| Formula | Space group | Method | Remark | Result |
|---|---|---|---|---|
| As4BeSi2Sr | I-4 | PET-MAD-S 1.6 (machine-learned potential) | - | lowest zone-centre optic mode frequency (negative when imaginary) 48.33 cm-1 |
| IrTa2Ti | P42/mmc | DFT-PBEsol | - | formation energy -0.53 eV per atom |
| Sc2AgP2O | C2/m | HSE03 | - | calculated band-gap energy 0.00 eV |
| MoP3ReTa | Cm | DFT-HSE06 | doubtful: it includes the strain energy of another functional's geometry | formation energy -0.68 eV per atom |
| HfPt6Sr3Ti2 | Cmmm | DFT-r2SCAN | - | average bond length from Ti to its 8 closest atoms 2.715 Å |
| CGe3Si3Zr | R3m | DFT-HSE06 | doubtful | calculated band-gap energy 0.32 eV |
| Cu2PbY | Fm-3m | DFT-PBEsol | - | elastic stiffness constant C44 39.28 GPa; VRH Poisson's ratio 0.342; isotropic aggregate V_P 3.612 km/s; isotropic aggregate V_S 1.771 km/s; Θ_D (elastic) 224.1 K |
| AgPdGa | P-6m2 | WC | - | formation energy -0.34 eV per atom |